Ca3Cu2Zn2P4 [P-3m1] by r2SCAN → shear modulus μ 54 GPa, Young's modulus of elasticity 132 GPa
LiNiAsO4 [P2/c, #13] by r2SCAN+U → shear modulus μ 67 GPa, Young's modulus of elasticity 173 GPa
InWO4 [C2/m, #12] by PBEsol → shear modulus μ 85 GPa, Young's modulus of elasticity 223 GPa
ScAl2C2 [P-3m1, #164] by r2SCAN+D4 → shear modulus μ 136 GPa, Young's modulus of elasticity 323 GPa
KMn2HTe2 [P4/mmm, #123] by r2SCAN+rVV10 → shear modulus μ 21 GPa, Young's modulus of elasticity 52 GPa
Sb4Te3 [R-3m, #166] by r2SCAN+D4 → shear modulus μ 21 GPa, Young's modulus of elasticity 51 GPa
Ba3Al8SnTe16 [C2] by r2SCAN → shear modulus μ 14 GPa, Young's modulus of elasticity 33 GPa
PbPt2O6 [Pbcn, #60] by r2SCAN → shear modulus μ 74 GPa, Young's modulus of elasticity 197 GPa
FeAlF5 [C2/m, #12] by r2SCAN+U → shear modulus μ 45 GPa, Young's modulus of elasticity 113 GPa
Zr2Cl3 [P-3m1, #164] by r2SCAN+rVV10 → shear modulus μ 23 GPa, Young's modulus of elasticity 59 GPa
MnS [P6_3/mmc, #194] by r2SCAN+U → shear modulus μ 39 GPa, Young's modulus of elasticity 101 GPa
Fe3Ni2 [R-3m, #166] by r2SCAN → shear modulus μ 60 GPa, Young's modulus of elasticity 163 GPa [experiment: Fe0.60Ni0.40 (alloy, Fm-3m): shear modulus 72 GPa (paramagnetic-state modulus)]
β-V2O5 by r2SCAN+rVV10 → shear modulus μ 48 GPa, Young's modulus of elasticity 115 GPa
ScAl14N15 [Cmc2_1, #36] by r2SCAN → shear modulus μ 122 GPa, Young's modulus of elasticity 306 GPa
Li2MgSc4Ge2Si6O24 [P-1, #2] by r2SCAN → shear modulus μ 56 GPa, Young's modulus of elasticity 135 GPa
Ra5ThAu2Hg2 [P4/mmm] by PBEsol → shear modulus μ 11 GPa, Young's modulus of elasticity 29 GPa
C15 ErPt2 by r2SCAN → shear modulus μ 82 GPa, Young's modulus of elasticity 214 GPa
Cd3Ni2InO6 [C2/m, #12] by r2SCAN → shear modulus μ 57 GPa, Young's modulus of elasticity 154 GPa
ScZrTc4 [P-3m1, #164] by r2SCAN → shear modulus μ 36 GPa, Young's modulus of elasticity 102 GPa
IrPt3Cu2Au2As [Amm2, #38] by r2SCAN+rVV10 → shear modulus μ 47 GPa, Young's modulus of elasticity 131 GPa
gamma-Nb4N3 [I4/mmm] by r2SCAN → shear modulus μ 157 GPa, Young's modulus of elasticity 401 GPa
La8GeSb5 [I-4, #82] by r2SCAN+rVV10 → shear modulus μ 29 GPa, Young's modulus of elasticity 75 GPa
RhSnSbO6 [P42nm] by r2SCAN → shear modulus μ 99 GPa, Young's modulus of elasticity 259 GPa
CsLaTe2 [R-3m, #166] by r2SCAN+rVV10 → shear modulus μ 15 GPa, Young's modulus of elasticity 39 GPa
MgB2N2 [R-3m] by r2SCAN → shear modulus μ 238 GPa, Young's modulus of elasticity 547 GPa
K6CdTl6Pb6 [R-3] by r2SCAN → shear modulus μ 8 GPa, Young's modulus of elasticity 20 GPa
CdSi7P2 [I-4m2, #119] by r2SCAN+rVV10 → shear modulus μ 53 GPa, Young's modulus of elasticity 134 GPa
ScMg2AlB8 [P6/mmm, #191] by r2SCAN → shear modulus μ 137 GPa, Young's modulus of elasticity 325 GPa
half-Heusler NbIrGe [F-43m, #216] by r2SCAN → shear modulus μ 84 GPa, Young's modulus of elasticity 222 GPa
SrFe2O4 [P2_1/c, #14] by r2SCAN → shear modulus μ 32 GPa, Young's modulus of elasticity 83 GPa
Li2PtAl3O6 [R-3m, #166] by r2SCAN → shear modulus μ 115 GPa, Young's modulus of elasticity 284 GPa
AuSbTe [C2/c, #15] by r2SCAN+rVV10 → shear modulus μ 25 GPa, Young's modulus of elasticity 62 GPa